Simulation summary

Within r2SCAN meta-GGA, MnNi2 (I41/amd) is found to have a formation energy of -0.2 eV per atom.
Within r²SCANh, LiNb2O5 (P2_1/c) is found to have a cell volume per atom of 12 Å^3/atom.
TbAl2Ge2 (P-3m1) was studied in r²SCAN+rVV10, where its ω_p,mid/ω_p,max (principal values) equals 1, its flat-surface absorptance averaged over the solar spectrum equals 48 %, its visible light transmittance of a film 10 nm thick equals 28 %, its plasmonic FOM (−Re ε/Im ε) at 633 nm equals 0.00, its reflectance R at λ = 633 nm equals 43 % and its reflectance contrast between polarisations at 633 nm equals 0 points.
Sr2CaTeO6 (P2_1/c) was studied in r²SCANh, where its net magnetic moment μ equals 0.0 μ_B/atom.
ZrS5 (Cmcm) was studied in vdW-DF3-opt2, where its formation energy equals -0.8 eV per atom.
Within Boltzmann equation in r²SCAN, Mn5O8 (C2/m) is found to have a wave-like tunneling fraction of the lattice thermal conductivity at room temperature from the Boltzmann transport equation with r2SCAN of 2.83 % and an average frequency-normalised phonon linewidth at room temperature (Boltzmann transport, r2SCAN) of 1.15 %.
Within r2SCAN meta-GGA, Cd3GaO4 (I-42m) is found to have a net magnetic moment μ of 0.0 μ_B/atom.
The (111) surface of La2MnTiO6 (P21/c) was studied in r2SCAN meta-GGA, where its surface formation energy equals 1.1 J m-2.
Within G₀W₀@r²SCAN (with r²SCAN's spin-orbit coupling added), Be2GeSiN4 (I-4) is found to have a theoretical smallest direct gap from G0W0 with spin-orbit coupling of 5.50 eV and a theoretical G0W0+SOC direct–fundamental gap difference of 0.11 eV.
K6CoS4 (P6_3mc) was studied in r2SCAN meta-GGA, where its highest magnetic moment on any atom equals 2.41 μB, its magnetisation μ_0M equals 0.00 T and its magnetic energy difference ΔE = E_other − E_FM (lowest-energy other order) equals -1 meV per magnetic atom.
Within r2SCAN meta-GGA, CaBe2N2 (I4/mcm) is found to have a degree of cancellation of the positive thermal expansivity contribution by negative-γ phonon modes at room temperature (r2SCAN meta-GGA) of 3 %, a r2SCAN full-QHA average linear CTE at room temperature of 11.3 ×10⁻⁶ K⁻¹ and a thermoelastic relaxation strength at room temperature (r2SCAN) of 12.37 parts per thousand.
LuSnSbO6 (P21/c) was studied in HSE06 hybrid DFT, where its cell volume per atom equals 12 Å^3/atom.
Within r²SCAN+rVV10, the (201) AsTeSe4 surface (C2/m) is found to have a surface formation energy of 0.3 J m-2.
ordered Ga0.5Al0.5O (R-3m) was studied in r2SCAN meta-GGA, where its net magnetic moment μ equals 0.0 μ_B/atom.
Within r²SCANh, of the electrons alone, at long wavelengths, CuHg2BS4 (I-42m) is found to have a linear birefringence of 0.112 and a refractive index (RI) of 2.822.
Na2SiSe3 (Cmc2_1) was studied in r2SCAN meta-GGA, where its bulk modulus equals 26 GPa.
AgMg2AlTe4 (I-4) was studied in r²SCAN+rVV10, where its modulus of rigidity equals 15 GPa and its modulus of elasticity in tension equals 39 GPa.
Within derived from AMSET without the carriers' screening of phonons (r²SCAN's bands fitted to HSE06's, with spin-orbit coupling), and from the phonons' Boltzmann equation (r²SCAN), Cu2MgSiSe2S2 (Pmn2_1) (temperature: 600, bands: hse06, carriers: holes, doping: 19) is found to have a peak p-type ZT at 600 K with the lattice thermal conductivity scaled from 300 K of 0.314.
Within r²SCAN, for the best-conducting or the mean polarisation, Ba4Te2I3 (P-3m1) is found to have an interband onset energy (interband ε₂ = 1, best-conducting or average polarisation) of 0.65 eV and a first plasmon energy E_p (best-conducting or mean polarisation) of 1.20 eV.
Within r2SCAN meta-GGA, CuSbS3 (R-3) is found to have an ion-clamped dielectric constant (r²SCAN) of 11.82.
Within r²SCAN, with independent particles, Pu6In2C (Fm-3m) is found to have a film extinction coefficient at 365 nm of 2.18 and an optical constant n of the film at a wavelength of 365 nm of 2.33.
Ca2Cu3Ga6 (P-62m) was studied in r2SCAN meta-GGA, where its cell volume per atom equals 18 Å^3/atom.
Ba3GaN3 (P6_3/m) was studied in derived from AMSET without the carriers' screening of phonons (r²SCAN's bands fitted to HSE06's, with spin-orbit coupling), and from the phonons' Boltzmann equation (r²SCAN), where its peak p-type ZT at 900 K with the lattice thermal conductivity scaled from 300 K equals 0.565.
Heusler Ni2MnSb (Fm-3m) was studied in DFT (PBEsol), where its theoretical density equals 9.20 g/cm³, its formation energy ΔE_cp relative to the most competing phases equals 122 meV per atom and its N(E_F) equals 0.54 per eV per atom.
RbKSbF5 (Cmcm) was studied in HSE06, of the electrons alone, at long wavelengths, where its linear birefringence equals 0.048 and its refractive index (RI) equals 1.458.
Within AMSET in r²SCAN with spin-orbit coupling, rock-salt BaO (Fm-3m) (temperature: 300, carriers: holes, doping: 19) is found to have a hole mobility at room temperature (AMSET) of 8 cm²/(V s), a Seebeck coefficient calculated with AMSET at room temperature and a hole concentration of 10¹⁹ cm⁻³ of 385 μV/K and an AMSET power factor S²σ at optimal hole doping at room temperature of 33.5 μW/(cm K²).
Within r²SCAN+rVV10, chalcopyrite BeSiAs2 (I-42d) is found to have a cell volume per atom of 19 Å^3/atom.
Sc5O6 (C2/m) was studied in phonons alone in r²SCAN, at 300 K, where its electron λ_mfp (300 K, r2SCAN) equals 6.8 nm.
carlfriesite (CaTe3O8) was studied in HSE06 hybrid DFT, where its theoretical band gap equals 3.7 eV.
Within Boltzmann equation in r²SCAN, Pb2TeO5 (C2/c) is found to have a wave-like tunneling fraction of the lattice thermal conductivity at room temperature from the Boltzmann transport equation with r2SCAN of 25.87 %, a κ_ph anisotropy (most conductive over least conductive direction) at room temperature in r2SCAN of 1.89, a minimum over directions of the r2SCAN lattice thermal conductivity (LTC) at room temperature of 1.02 W/m·K, a mean relative phonon linewidth at room temperature (r2SCAN) of 5.1 % and a r2SCAN BTE lattice thermal conductivity at room temperature, averaged over x, y and z of 1.40 W/m·K.
Within r2SCAN meta-GGA, Sr3Zn2Ga3 (Cmcm) is found to have a cell volume per atom of 25 Å^3/atom.
Sr4GaSi3 (Amm2) (spin-orbit: if heavy) was studied in r²SCAN with the coupling to phonons, where its r2SCAN electronic specific heat coefficient γ, including any spin-orbit correction equals 4.59 mJ/(mol K²).